At the GGA-PBEsol level, the band of the Si-O stretch of OH bonded to Si (mixed with the bend of OH bonded to Si; motion of the slab's own bonds; the lower in wavenumber of 2 such; one mode per cell) at the reacting site after the step O-MoCl4* + N2H4 → O-MoCl3(NHNH2)* + HCl (earlier: MoCl5 binds at O-H and loses Cl as HCl) on α-cristobalite SiO2(101) with 4.9 single silanols per nm² (1.6 nm² cell) (remark: such values missed their lab check in r2SCAN+rVV10; the product may have lower forms) shows a harmonic wavenumber of 920 cm-1.